Simulation summary

Sr2NiPd4Ge3 (P-4m2, tetragonal) by r2SCAN => Ni 3d orbital occupancy per atom 8.9, centre of gravity of the occupied Ni 3d states with respect to the Fermi energy -1.38 eV, Pd 4d orbital occupancy per atom 9.3, centre of gravity of the occupied Pd 4d states with respect to the Fermi energy -3.52 eV, Ge 4s orbital occupancy per atom 1.5, centre of gravity of the occupied Ge 4s states with respect to the Fermi energy -8.82 eV
HfTiZn2 (Fm-3m, cubic) by r2SCAN => average Bader charge of Hf 1.10 e, average Bader charge of Ti 1.07 e, average Bader charge of Zn -1.08 e